Simulation summary

near-interface O_i at the Al₀.₂₅Ga₀.₇₅N(0001)/Al₂O₃ interface, 0.9 Å into the amorphous Al2O3 from interface 1, the Ga face, (0001), of Al0.25Ga0.75N against Al2O3, bonded to 3 Al at charge +1, bonded to 3 Al at charge -2 | HISS (remark: one site in one model; the defect moves or rebonds away from this site; the same calculation in HSE06 missed its lab check) | transition level above valence band of Al0.25Ga0.75N (0/-2): 2.27 eV
N vacancy with added F near the interface of Si₃N₄ on the polar faces of Al₀.₂₅Ga₀.₇₅N, 3.9 Å into the Al0.25Ga0.75N from interface 1, the metal face, (0001), of Al0.25Ga0.75N against Si3N4 | TASK (remark: one site in one model; the same calculation in HSE06 missed its lab check) | transition level above valence band of Al0.25Ga0.75N (+2/0): 2.39 eV